Crystal; Symmetry; Case; Theory; Remark; Surface energy [J/m²]
Th2Ag; I4/mcm; (101) surface, 6.8 Å film; PET-MAD-S 1.6 (machine-learned potential); -; 1.29
ordered In0.75Al0.25P(11-20) slab; P3m1, No. 156; 6.1 Å film; RPBE; doubtful: it includes the strain energy of another functional's geometry; 0.51
B3Sb2As; Imm2; (100) surface, 3.6 Å film; PBEsol; -; 1.08
NiSi(010) slab; Pmmn, No. 59; 8.2 Å film; PW91; doubtful: it includes the strain energy of another functional's geometry; 1.54
AsNbPTa(010) slab; Imm2, No. 44; 6.9 Å film; PW91; doubtful: it includes the strain energy of another functional's geometry; 2.37
Fe3Ni2(0001) slab; R-3m, No. 166; 4.0 Å film; EAM (force field); -; 2.16
Ag2Al2Cu(001) slab; Immm, No. 71; 13.6 Å film; EAM (force field); -; 1.25
Cs2TeI6; Fm-3m; (111) surface, 6.7 Å film; SCAN; doubtful: it includes the strain energy of another functional's geometry; 0.07
Mg2N4SiSn(100) slab; I-4, No. 82; 4.7 Å film; PBE+D3; doubtful: it includes the strain energy of another functional's geometry; 1.81
CoFe2Mn(110) slab; P4mm, No. 99; 3.9 Å film; PET-OMat-S (machine-learned potential); -; 2.45
ordered Mg0.5Cd0.5Se(110) slab; I-42d, No. 122; 8.5 Å film; MACE-MPA-0 (machine-learned potential); -; 0.35
SeTa2(100) slab; P4/nmm, No. 129; 8.4 Å film; MACE-MPA-0 (machine-learned potential); -; 1.46